Simulation summary

## ZnF2(110), reaction Zn* + NMe3(g) → Zn(NMe3)* at a top Zn atom (originally bonded to 5 F), 1.65 nm² cell
RPBE//r²SCAN+rVV10 results
remark: not checked against measurements
reaction energy of the ligand's uptake: -0.41 eV

## (111) BaF₂, reaction Ba* + F* + Si(CH3)3(OCH3)(g) → Ba(OCH3)* + SiF(CH3)3(g) at a top Ba atom (originally bonded to 7 F), surface unit cell of 1.48 nm²
ωB97M-V//r²SCAN+rVV10 results
remark: not checked against measurements
reaction energy of the ligand's uptake: 0.39 eV

## fluorinated monoclinic ZrO2(-111), with 18.0 F per nm², reaction Zr* + F* + CH3COOH(g) → Zr(CH3COO)* + HF(g) at a top Zr atom (originally bonded to 6 F; already out on the surface, 6.4 Å from its lattice site), in a rebuilt form of the surface, 1.33 nm² cell
r²SCAN+rVV10 results
remark: not checked against measurements; the surface has many rebuilt forms, and lower ones may exist; the surface is metastable, as it has a lower form
reaction energy of the ligand's uptake: -0.55 eV

## β-ZrF4(100) with one added ZrF4 unit, reaction Zr(CF3COO)* + F* + CF3COOH(g) → Zr(CF3COO)2* + HF(g) at the added Zr atom (originally bonded to 6 F), 1.54 nm² cell
RPBE//r²SCAN+rVV10 results
remark: not checked against measurements
reaction energy of the ligand's uptake: 0.72 eV

## GaN(0001) with F at three quarters of a monolayer relative to the top Ga layer, reaction Ga* + F* + HCOOH(g) → Ga(HCOO)* + HF(g) at a top Ga atom (originally bonded to 3 N and 3 F), surface unit cell of 1.40 nm²
rev-vdW-DF2//r²SCAN+rVV10 results
remark: not checked against measurements; the polar slab has an unscreened field
reaction energy of the ligand's uptake: -1.18 eV

## GaF₃(01-12) surface at its five-coordinated site, reaction GaH2* + F* + SiH4(g) → GaH3* + SiH3F(g) at a top Ga atom (originally bonded to 5 F), surface unit cell of 2.01 nm²
ωB97M-V//r²SCAN+rVV10 results
remark: not checked against measurements; a state may be metastable
reaction energy of the ligand's uptake: 0.24 eV

## bare CoO(100) surface, reaction Co(CF3COO)* + CF3COOH(g) → Co(CF3COO)2* + H* (on O) at a top Co atom (originally bonded to 5 O), surface unit cell of 1.42 nm²
HSE06-D3(BJ)//r²SCAN+rVV10 results
remark: not checked against measurements; includes a rearrangement of the surface
reaction energy of the ligand's uptake: -1.09 eV

## (110) CuCl, reaction Cu* + CO(g) → Cu(CO)* at a top Cu atom (originally bonded to 3 Cl), surface unit cell of 1.60 nm²
RPBE//r²SCAN+rVV10 results
remark: not checked against measurements; the whole slab distorted, so it may not be the real surface
reaction energy of the ligand's uptake: -0.67 eV

## (111) SrF₂, reaction Sr* + F* + Hdmae(g) → Sr(dmae)* + HF(g) (dmae = 2-dimethylaminoethoxide) at a top Sr atom (originally bonded to 7 F), surface unit cell of 1.29 nm²
HSE06-D3(BJ)//r²SCAN+rVV10 results
remark: not checked against measurements
reaction energy of the ligand's uptake: 0.21 eV

## MgF2(110), reaction Mg* + F* + Htfac(g) → Mg(tfac)* + HF(g) (tfac = trifluoroacetylacetonate) at a top Mg atom (originally bonded to 5 F), 1.58 nm² cell
r²SCAN+rVV10 results
remark: not checked against measurements
reaction energy of the ligand's uptake: -0.55 eV

## beta-ZrF₄ (-111), reaction Zr(NMe2)3* + F* + Ga(NMe2)3(g) → Zr(NMe2)4* + GaF(NMe2)2(g) at a top Zr atom (originally bonded to 6 F), surface unit cell of 1.80 nm²
rev-vdW-DF2//r²SCAN+rVV10 results
remark: not checked against measurements; a state may be metastable
reaction energy of the ligand's uptake: 0.50 eV

## α-AlF3(01-12) at its fivefold site, reaction Al(acnac)* + F* + Hacnac(g) → Al(acnac)2* + HF(g) (acnac = 4-iminopent-2-en-2-olate) at a top Al atom (originally bonded to 5 F), 1.92 nm² cell
r²SCAN+rVV10 results
remark: not checked against measurements; a state may be metastable
reaction energy of the ligand's uptake: 0.44 eV

## bare CaO(100) surface, reaction Ca(OCH3)* + CH3OH(g) → Ca(OCH3)2* + H* (on O) at a top Ca atom (originally bonded to 5 O), surface unit cell of 1.37 nm²
r²SCAN+rVV10 results
remark: not checked against measurements
reaction energy of the ligand's uptake: -1.19 eV

## hexagonal La₂O₃(0001) with no adsorbed species, reaction La* + Htfac(g) → La(tfac)* + H* (on O) (tfac = trifluoroacetylacetonate) at a top La atom (originally bonded to 6 O), surface unit cell of 1.20 nm²
HSE06-D3(BJ)//r²SCAN+rVV10 results
remark: not checked against measurements
reaction energy of the ligand's uptake: -2.20 eV

## fluorine-terminated rutile SnO₂(110) at 9.3 F nm⁻², reaction Sn* + F* + Htfac(g) → Sn(tfac)* + HF(g) (tfac = trifluoroacetylacetonate) at a top Sn atom (originally bonded to 5 O and 1 F), surface unit cell of 1.29 nm²
rev-vdW-DF2//r²SCAN+rVV10 results
remark: not checked against measurements; sensitive to the slab's thickness
reaction energy of the ligand's uptake: 0.36 eV

## (10-10) LaCl₃, reaction La(PF3)* + PF3(g) → La(PF3)2* at a top La atom (originally bonded to 8 Cl), surface unit cell of 1.96 nm²
ωB97M-V//r²SCAN+rVV10 results
remark: not checked against measurements; a state may be metastable
reaction energy of the ligand's uptake: 0.77 eV

## chlorinated m-HfO₂(-111), Cl areal density 9.2 × 10¹⁴ cm⁻², reaction Hf(OH)* + Cl* + H2O(g) → Hf(OH)2* + HCl(g) at a top Hf atom (originally bonded to 4 O and 3 Cl), surface unit cell of 1.31 nm²
ωB97M-V//r²SCAN+rVV10 results
remark: not checked against measurements; a state may be metastable; includes the strain of a crowded layer; may include a rearrangement of the surface
reaction energy of the ligand's uptake: -0.17 eV

## YF₃(010) with a single YF₃ unit added, reaction Y(hfac)* + F* + Hhfac(g) → Y(hfac)2* + HF(g) at the added Y atom (originally bonded to 6 F), surface unit cell of 1.66 nm²
ωB97M-V//r²SCAN+rVV10 results
remark: not checked against measurements
reaction energy of the ligand's uptake: -0.33 eV

## (10-14) MnCl₂, reaction Mn* + Cl* + H2(g) → MnH* + HCl(g) at a top Mn atom (originally bonded to 5 Cl), surface unit cell of 1.58 nm²
RPBE//r²SCAN+rVV10 results
remark: not checked against measurements
reaction energy of the ligand's uptake: 1.55 eV

## bare Cr₂O₃(01-12) surface, reaction Cr(CH3COO)* + CH3COOH(g) → Cr(CH3COO)2* + H* (on O) at a top Cr atom (originally bonded to 5 O), surface unit cell of 1.32 nm²
r²SCAN+rVV10 results
remark: not checked against measurements; a state may be metastable
reaction energy of the ligand's uptake: -2.25 eV

## (001) SnF₄, reaction Sn(acnac)* + F* + Hacnac(g) → Sn(acnac)2* + HF(g) (acnac = 4-iminopent-2-en-2-olate) at a top Sn atom (originally bonded to 6 F), surface unit cell of 1.65 nm²
ωB97M-V//r²SCAN+rVV10 results
remark: not checked against measurements
reaction energy of the ligand's uptake: -0.28 eV

## amorphous HfF₄ (a-HfF₄), reaction Hf(OCH3)3* + F* + Si(CH3)3(OCH3)(g) → Hf(OCH3)4* + SiF(CH3)3(g) at a top Hf atom (originally bonded to 6 F), surface unit cell of 1.39 nm²
ωB97M-V//r²SCAN+rVV10 results
remark: not checked against measurements; a state may be metastable; one site of one small amorphous model
reaction energy of the ligand's uptake: -0.05 eV

## AgCl(100), reaction Ag* + Cl* + HI(g) → AgI* + HCl(g) at a top Ag atom (originally bonded to 4 Cl), 1.81 nm² cell
rev-vdW-DF2//r²SCAN+rVV10 results
remark: not checked against measurements; the whole slab distorted, so it may not be the real surface
reaction energy of the ligand's uptake: -0.62 eV

## (111) CdF₂, reaction Cd* + F* + C2H6(g) → Cd(C2H5)* + HF(g) at a top Cd atom (originally bonded to 7 F), surface unit cell of 1.50 nm²
ωB97M-V//r²SCAN+rVV10 results
remark: not checked against measurements; a state may be metastable
reaction energy of the ligand's uptake: 2.21 eV

## amorphous HfOF₂ (a-HfOF₂), reaction HfI* + F* + HI(g) → HfI2* + HF(g) at a top Hf atom (originally bonded to 6 F), surface unit cell of 1.39 nm²
HSE06-D3(BJ)//r²SCAN+rVV10 results
remark: not checked against measurements; a state may be metastable; one site of one small amorphous model
reaction energy of the ligand's uptake: 0.18 eV

## MgCl2(10-14), reaction Mg* + Cl* + CH3COOH(g) → Mg(CH3COO)* + HCl(g) at a top Mg atom (originally bonded to 5 Cl), 1.56 nm² cell
HSE06-D3(BJ)//r²SCAN+rVV10 results
remark: not checked against measurements
reaction energy of the ligand's uptake: -0.16 eV

## fluorinated anatase TiO₂(101), with 10.3 F per nm², reaction TiI* + F* + SiI4(g) → TiI2* + SiFI3(g) at a top Ti atom (originally bonded to 4 O and 2 F), surface unit cell of 1.16 nm²
r²SCAN+rVV10 results
remark: not checked against measurements; a state may be metastable
reaction energy of the ligand's uptake: 0.11 eV

## amorphous Al₂O₃ at zero adsorbate coverage, reaction AlCl3(CO)* + CO(g) → AlCl3(CO)2* at a top Al atom (originally bonded to 3 O), surface unit cell of 1.11 nm²
ωB97M-V//r²SCAN+rVV10 results
remark: not checked against measurements; a state may be metastable; one patch of a glass that a learned potential made
reaction energy of the ligand's uptake: 0.47 eV

## ScF₃(100) surface at its five-coordinated site, reaction Sc(OiPr)* + F* + iPrOH(g) → Sc(OiPr)2* + HF(g) at a top Sc atom (originally bonded to 5 F), surface unit cell of 1.62 nm²
r²SCAN+rVV10 results
remark: not checked against measurements; a state may be metastable; includes a rearrangement of the surface
reaction energy of the ligand's uptake: 0.44 eV

## FeF₃(01-12) surface at its five-coordinated site, reaction Fe* + F* + SiBr4(g) → FeBr* + SiFBr3(g) at a top Fe atom (originally bonded to 5 F), surface unit cell of 1.33 nm²
RPBE//r²SCAN+rVV10 results
remark: not checked against measurements; a state may be metastable
reaction energy of the ligand's uptake: -0.39 eV

## (10-14) FeCl₂, reaction Fe* + NH3(g) → Fe(NH3)* at a top Fe atom (originally bonded to 5 Cl), surface unit cell of 1.50 nm²
HSE06-D3(BJ)//r²SCAN+rVV10 results
remark: not checked against measurements
reaction energy of the ligand's uptake: -1.04 eV

## fluorine-terminated bixbyite-type Y₂O₃(111) with a F surface density of 3.1 nm⁻², reaction Y(HCOO)* + F* + HCOOH(g) → Y(HCOO)2* + HF(g) at a top Y atom (originally bonded to 3 O and 3 F), surface unit cell of 1.94 nm²
RPBE//r²SCAN+rVV10 results
remark: not checked against measurements; a state may be metastable
reaction energy of the ligand's uptake: 0.56 eV